First-principles data

At the r²SCAN level, Ti8O2N3 (C2/m) shows a real part ε_1 of the complex permittivity for 633 nm light of -4.4 and an imaginary permittivity ε″ at 633 nm of 25.